First-principles data

- MgO2Zn in P3m1, trigonal, uniaxial strain ∥ [0001]: +1.5%: r2SCAN average transverse strain -0.445 %